Calculated properties

Ga₆Ce in P4/nbm, #125 was studied in GGA-PBE, where its calculated density equals 6.64 g/cm³, its energy above the convex hull of competing phases equals -9 meV per atom, its cohesive energy (E_coh) equals 3.20 eV/atom and its electronic density of states at the Fermi level N(E_F) equals 0.89 per eV per atom. As measured, it has a density of 6.59 g/cm³ (PuGa6 type, X-ray density, X-ray diffraction). NiK₃F₆ in C2/m, #12 was studied in r²SCAN+U, where its calculated density equals 3.00 g/cm³. Within r²SCAN, CaO₆ in I-42d, #122 is found to have a calculated density of 2.15 g/cm³, an energy above the convex hull of competing phases of 203 meV per atom and a cohesive energy (E_coh) of 3.47 eV/atom. LiBeSi3N5 in Cm was studied in r²SCAN, where its calculated density equals 3.13 g/cm³ and its cohesive energy (E_coh) equals 5.60 eV/atom.